rhombohedral VY₃O₆ in R3̄
functional: HSE06, on the structure from r2SCAN+U
electronic permittivity: 3.81

cubic TaAg₃Se₄ in P4̄3m
functional: r²SCAN
electronic permittivity: 5.17

Hf3SnO8 in P1
functional: r2SCANh
electronic permittivity: 4.26
lowest optical vibration at Γ: 104 cm⁻¹
highest vibration at Γ, with the longitudinal shift: 792 cm⁻¹

wurtzite-stannite ZnAg₂GeS₄
functional: r²SCAN
electronic permittivity: 6.33
lowest optical vibration at Γ: 32 cm⁻¹
highest vibration at Γ, with the longitudinal shift: 407 cm⁻¹
mean frequency of the polar vibrations: 199 cm⁻¹